formula & space group & system & theory & remark & result \\
\hline
gas-phase dissociation AlCl3(PMe3) → AlCl3 + PMe3 & - & - & ωB97M-V//ωB97X-D3(BJ) & not checked against measurements & bond dissociation energy at 0 K 1.53 eV \\
B- and P-doped silica glass with B:P:Si = 3:2:14 (simulated as Si$_{28}$B$_{6}$P$_{4}$O$_{75}$) & - & reaction Si-O + H2 → Si-H + H-O of one molecule with one Si-O bond, IS, molecule beside a single 1.61 Å bond chosen for low E$_{TS}$, 4 O around the attacked Si and 2 Si around the leaving O, whose other bond lies at 149° to this one & r²SCAN+rVV10 & the glass is a bond-switching model & distance from the attacked Si to the leaving O 1.61 Å; distance from the attacked Si to the molecule's attacking H 3.42 Å; distance from the molecule's attacking H to the transferred H 0.74 Å; distance from the leaving O to the transferred H 3.33 Å \\
a-WO$_{3}$ with 4.1 OH/nm² (W native oxide model) & - & reaction pyridine → C5H5N(H)* (in which the surface's O-H bond parts, with what it took from the surface in brackets), 1.46 nm² supercell, gas pressure 10 Pa & transition-state theory on HSE06-D3(BJ)//r²SCAN+rVV10 & r2SCAN+rVV10 missed its lab check on sticking probabilities; no saddle was found; one patch of a glass that a learned potential made; the product can fall back, so it assumes a further step that takes 1 s & log10 of the net rate per site in s⁻¹, ignoring competing reactions (150 °C) 3.4; log10 of the net rate per site in s⁻¹, ignoring competing reactions (250 °C) 0.4; log10 of the net rate per site in s⁻¹, ignoring competing reactions (350 °C) -1.6; log10 of the net rate per site in s⁻¹, ignoring competing reactions (450 °C) -3.1 \\
cyclo[CH(O)CH$_{2}$CH$_{2}$CHCHCH]_ads → cyclo[CCHCH(O)CH$_{2}$CH$_{2}$CH]_ads + H_ads at the tungsten (110) surface & - & - & optB88-vdW//rev-vdW-DF2 & the same calculation in rev-vdW-DF2 missed its lab check & activation barrier from the adsorbed reactant 0.47 eV \\
Pt substituting for one Cu atom at a depth of 1.8 Å in Cu(100) & - & - & r²SCAN+rVV10 on rescaled rev-vdW-DF2 geometries & the same calculation in rev-vdW-DF2 missed its lab check on pure metals & substitution energy (Pt taken from solid Pt, Cu returned to solid Cu) -0.55 eV; segregation energy (from the like site 5.4 Å deep, negative if this site is favored) 0.07 eV \\
wurtzite cadmium(II) selenide & P6$_{3}$mc & fluorine at the selenium position & HSE06 + a hydrogenic model with r²SCAN's band mass & spin-orbit coupling matters here, and is left out; this method missed its lab check & transition level above valence band (+1/0) 1.57 eV; transition level below conduction band (+1/0) 0.02 eV \\
amorphous InGaZnO4 & - & O atom (bonded to 1 In and 2 Ga at 1.84 to 2.14 Å), defect-free, quenched sample 7 & r²SCAN with semicore states & such values missed their lab check; a learned potential made the glass & quadrupole coupling C_Q of ¹⁷O 3.85 MHz \\
5-layer stack of WSe2 in AbA BcB CbC BcB AbA stacking & - & site order: bottom to top, uppercase = anion & HSE06 on r²SCAN+rVV10 geometries & not checked against measurements & conduction band minimum relative to the vacuum above (at 0.53 of the way from Γ to K) -3.582 eV; share of the conduction band minimum on layer 1 from the bottom 9 %; share of the conduction band minimum on layer 2 from the bottom 24 %; share of the conduction band minimum on layer 3 from the bottom 35 %; share of the conduction band minimum on layer 4 from the bottom 24 %; share of the conduction band minimum on layer 5 from the bottom 9 % \\
neutral Br atom interacting with a neutral In atom in vacuum & - & lowest electronic state found, head-on collision, vs. center-of-mass energy & scalar-relativistic Hartree-Fock & not checked against measurements & distance of closest approach (at 1 eV) 1.950 Å; distance of closest approach (at 3 eV) 1.865 Å; distance of closest approach (at 10 eV) 1.685 Å; distance of closest approach (at 30 eV) 1.450 Å; distance of closest approach (at 100 eV) 1.158 Å; distance of closest approach (at 300 eV) 0.915 Å \\
4H-carborundum & - & tungsten at the carbon position, 4H structure, 1×10²⁰ neutral defects per cm³, tungsten relaxed away from the hexagonal carbon site, resembling an interstitial-vacancy complex & r²SCAN + T-matrix and Boltzmann transport & this method missed its lab check & mean phonon-defect scattering rate (2 THz) 5.0 ns⁻¹; mean phonon-defect scattering rate (3 THz) 77 ns⁻¹; mean phonon-defect scattering rate (4 THz) 770 ns⁻¹; mean phonon-defect scattering rate (6 THz) 140 ns⁻¹; mean phonon-defect scattering rate (8 THz) 200 ns⁻¹; mean phonon-defect scattering rate (12 THz) 180 ns⁻¹ \\
amorphous oxide with a metal composition of In:Ga:Zn = 3:1:1 & - & Ga atom (bonded to 4 O; 3.24 Å from the defect) at interstitial H (charge +1; as a hydroxyl; nearest metals In at 2.6 Å, In at 2.6 Å, In at 3.0 Å, Ga at 3.2 Å and In at 3.8 Å) & LAK on r²SCAN geometries & such values missed their lab check; a learned potential made the glass & quadrupole coupling C_Q of ⁷¹Ga 11.9 MHz \\
amorphous oxide with a metal composition of In:Ga:Zn = 2:2:1 & - & O atom (bonded to 3 In; 3.85 Å from the defect) at interstitial H (charge -1; as H on metal; nearest metals Zn at 1.6 Å, In at 2.0 Å, In at 3.3 Å, Ga at 3.4 Å and In at 3.6 Å) & HSE06 on r²SCAN geometries & such values missed their lab check; a learned potential made the glass; usually not the lowest form at this charge; includes a lasting rearrangement of the glass & quadrupole coupling C_Q of ¹⁷O 4.74 MHz \\
Ir$_{80}$N$_{20}$ in the amorphous state & - & melt-and-quench structure, atoms held fixed & r²SCAN + Kubo-Greenwood on PBEsol geometries & this method missed its lab check on glasses; some light atoms bonded to each other; a learned potential made the glass & residual resistivity 120 μΩ cm \\
single WS$_{2}$ sheet placed on a single polar sheet of CuInP$_{2}$S$_{6}$ & - & 2×2 WS$_{2}$ on the Cu-free side of a 1×1 polar layer, the latter strained to match with its dipole pointing away from the interface & rev-vdW-DF2 with spin-orbit coupling & not checked against measurements & valence band offset (WS2's edge minus the polar layer's) 0.812 eV; valence band edge of WS2 relative to the vacuum below the polar layer -5.316 eV \\
amorphous oxide with a metal composition of In:Ga:Zn = 4:1:1 & - & In atom (bonded to 5 O; 3.71 Å from the defect) at an O vacancy (charge +2; the missing O was bonded to 4 In; nearest metals In at 2.2 Å, In at 2.2 Å, In at 2.7 Å, In at 3.4 Å and In at 3.7 Å) & r2SCAN & not checked against measurements; a learned potential made the glass; includes a lasting rearrangement of the glass; without the cell's charged background, about 0.2 eV higher per unit of positive charge; with the core hole its sign may differ & initial-state In 1s binding-energy shift (relative to its element's mean in the defect-free film) 0.31 eV; initial-state In 1s binding-energy shift (relative to the same atom without the defect) -0.22 eV \\
amorphous oxide with a metal composition of In:Ga:Zn = 2:3:1 & - & O atom (bonded to 2 In, 1 Ga and 1 Zn; 3.24 Å from the defect) at an O vacancy holding two H (charge +2; as one H on metal and a hydroxyl; the missing O was bonded to 1 In and 2 Ga; nearest metals Ga at 2.0 Å, In at 2.0 Å, Ga at 2.5 Å, Zn at 3.5 Å and Ga at 3.5 Å) & r2SCAN & not checked against measurements; a learned potential made the glass; without the cell's charged background, about 0.2 eV higher per unit of positive charge; with the core hole its sign may differ & initial-state O 1s binding-energy shift (relative to its element's mean in the defect-free film) -0.15 eV; initial-state O 1s binding-energy shift (relative to the same atom without the defect) 0.18 eV \\
monoclinic ZrO2 & P21/c & Sn on Zr's site, charge -2, atom: O with 2 Zr at 1.99 to 2.10 Å and 1 Sn at 2.17 Å, 2.2 Å from the defect & r2SCAN & - & Bader charge of O (ground state) -1.29 e; change in the Bader charge of O (from the perfect crystal) 0.01 e \\
non-crystalline Si$_{3}$N$_{4}$ functionalized with NH$_{2}$ at 4.3 groups/nm² and NH at 4.3 groups/nm² & - & O atom (bonded to C and Al; accepting 2 H bonds from N) of intact adsorbed AlMe2(OiPr), coverage 0.86 × 10¹⁴ cm⁻² & r²SCAN on r²SCAN+rVV10 geometries & one small patch, and a learned potential made the glass; the surface is metastable, as it has a lower form & Bader charge of O (ground state) -1.38 e; Bader charge of O (with the core hole, counting its charge) -0.79 e; adsorbate's gain of Bader electrons with the core hole (which overstates the charge transfer) 0.11 \\
reaction Co(iPr-dad)* → Co(CH3CH(CH3)NCHCNCH(CH3)CH3)* + H* on Co/Si-terminated CoSi(100) & - & iPr-dad: 1,4-diisopropyl-1,4-diazabutadiene & harmonic transition-state theory on r²SCAN+rVV10//rev-vdW-DF2 & the same calculation in rev-vdW-DF2 missed its lab check on barriers; the energy of spin polarization is rev-vdW-DF2's; the program warned about an electronic state; the slab's lower magnetic state isn't used & log10 of the forward rate constant in s⁻¹ (200 °C) 9.1; log10 of the forward rate constant in s⁻¹ (300 °C) 10.0; log10 of the forward rate constant in s⁻¹ (400 °C) 10.6; log10 of the backward rate constant in s⁻¹ (300 °C, per site at unit coverages) 7.2 \\
dehydrated surface of amorphous SiO$_{2}$ bearing strained, exposed Si centers and 1.4 free OH groups per square nanometer & - & reaction HfCp(NMe2)3 → Hf(C5H5)(NMe2)2* + NMe2* (opening one of the surface's Si-O bonds; HfCp(NMe2)3 = (cyclopentadienyl)tris(dimethylamido)hafnium), 1.45 nm² supercell, gas pressure 10 Pa & transition-state theory on optB88-vdW//r²SCAN+rVV10 & r2SCAN+rVV10 missed its lab check on sticking probabilities; a lower path may exist; an unconfirmed saddle; one patch of a glass that a learned potential made; the adsorbed molecule has a nearly broken bond; the slab has a lower form; with estimated vibrations & Arrhenius activation energy of the reaction from the adsorbed state (250 °C) 1.18 eV; log10 of the rate constant of the reaction from the adsorbed state in s⁻¹ (250 °C) 5.3 \\
gas-phase DEA reaction CrO$_{2}$Cl$_{2}$ + e⁻ → CrOCl$_{2}$⁻ + O & - & - & B2GP-PLYP-D3(BJ)//ωB97X-D3(BJ) & not checked against measurements; the double hybrid and the other functionals disagree & thermochemical threshold energy at 0 K 3.10 eV \\
gaseous ZrEt4 & - & name: tetraethylzirconium & ωB97M-V//ωB97X-D3(BJ) & not checked against measurements & vertical ionization energy 8.63 eV; adiabatic ionization energy (the cation is rearranged) 7.19 eV; adiabatic electron affinity 0.10 eV; anion vertical detachment energy 0.62 eV \\
Si(100)-(2×1), with one H on each dimer atom & - & bis(cyclopentadienyl)dihydridomolybdenum adsorbed, 1.18 nm² cell & rev-vdW-DF2//r²SCAN+rVV10 & not checked against measurements & molecular adsorption energy (negative if bound) -0.48 eV \\
an O vacancy in amorphous In-Ga-Zn oxide (In:Ga:Zn = 1:2:1) & - & mean over samples & DD-PBE0 & a learned potential made the glass; not checked against measurements & long-range migration barrier from the deepest site (charge +2) 1.59 eV \\
polar o-Hf$_{0.5}$Zr$_{0.5}$O$_{2}$ with 6.25% of the cations replaced by Gd and 1.56% of the O sites left vacant as compensation & - & (111) film, -1% biaxial strain, Hf$_{15}$Zr$_{15}$Gd$_{2}$O$_{63}$ SQS cell, homogeneous polarization switching via Pbcm with O crossing the cation planes & HSE06 on r²SCAN+rVV10 geometries & 4f levels left out & computed band gap (at the transition state) 4.91 eV \\
FE BaTiO$_{3}$ (tetragonal, P4mm, (001) orientation) between the Ni-terminated faces of two NiAl(001) electrodes shorted together & - & 16 cation planes thick, ending in TiO2 below and BaO above, CsCl-type NiAl strained to fit the film, abrupt single-domain model, polarized toward the top interface, reached by spontaneous reversal from the opposite polarity, planes counted from the interface that the polarization points away from & r²SCAN+rVV10 & not checked against measurements & out-of-plane polar cation-anion offset in cation plane 7 0.14 Å; out-of-plane polar cation-anion offset in cation plane 8 0.12 Å; out-of-plane polar cation-anion offset in cation plane 9 0.14 Å; out-of-plane polar cation-anion offset in cation plane 10 0.12 Å; out-of-plane polar cation-anion offset in cation plane 11 0.14 Å; out-of-plane polar cation-anion offset in cation plane 12 0.12 Å \\
hydrogenated amorphous silicon carbon nitride (SiCN:H) with 39 at.% H (model composition Si$_{36}$N$_{22}$C$_{28}$H$_{54}$) & - & reaction Si-H + H2O → Si-OH + H2 of one molecule with one Si-H bond, at one 1.48 Å bond picked for a low product, with the attacked Si bonded to 2 H, 1 N and 1 C, and the leaving H to 1 Si, before the molecule comes & r²SCAN+rVV10 & the glass is a bond-switching model & Bader charge of the attacked Si 2.79 e; Bader charge of the leaving H -0.65 e \\
Ag & Fm-3m & Li on Ag's site at the intrinsic stacking fault on (111), relative to its site in the bulk & PBEsol on rescaled r²SCAN geometries (VASP) & not checked against measurements & site energy (1.2 Å from the fault's middle, in hexagonal stacking) -0.005 eV; site energy (3.6 Å from the fault's middle, in cubic stacking) 0.001 eV \\
amorphous oxide with a metal composition of In:Ga:Zn = 1:3:2 & - & Zn atom (neighbours O at 1.89, 2.03, 2.05 and 2.08 Å; nearest metal Ga at 3.01 Å; 4.73 Å from the defect) at an O vacancy (charge +1; the missing O was bonded to 3 Ga; nearest metals Ga at 1.7 Å, Ga at 1.7 Å, Zn at 3.1 Å, Ga at 3.3 Å and Zn at 3.3 Å) & LAK on r²SCAN geometries & not checked against measurements; a learned potential made the glass; the isotropic part lacks core polarization; this form is never the stable one in HSE06 & isotropic ⁶⁷Zn hyperfine coupling 12.6 MHz; principal ⁶⁷Zn hyperfine value (smallest in size) 12.1 MHz; principal ⁶⁷Zn hyperfine value (middle in size) 12.2 MHz; principal ⁶⁷Zn hyperfine value (largest in size) 13.5 MHz \\
transition state of the gas-phase reaction Hf(CH3)2Cp2 + SiH3NHSiH3 → Hf(N(SiH3)2)(CH3)Cp2 + CH4 & - & singlet path; second reactant: a molecular model of an imide bridge; surface modeled: silicon nitride & ωB97X-D3(BJ) & - & H-C distance (forming bond) 1.45 Å; H-C Mayer bond order (forming bond) 0.45 \\
neutral Mo atom interacting with a neutral Lu atom in vacuum & - & lowest electronic state found, head-on collision, vs. center-of-mass energy & scalar-relativistic r²SCAN & not checked against measurements & distance of closest approach (at 1 eV) 1.878 Å; distance of closest approach (at 3 eV) 1.774 Å; distance of closest approach (at 10 eV) 1.594 Å; distance of closest approach (at 30 eV) 1.391 Å; distance of closest approach (at 100 eV) 1.147 Å; distance of closest approach (at 300 eV) 0.928 Å \\
Σ3 (11-1)/(-1-15)[1-10] asymmetric tilt grain boundary in fcc Rh & - & - & RPBE & the same calculation in r2SCAN missed its lab check & grain boundary energy 1.141 J/m² \\